Calculated properties

BaPdP2O7 (space group P-1) was studied in r²SCAN, where its K0 equals 40 GPa.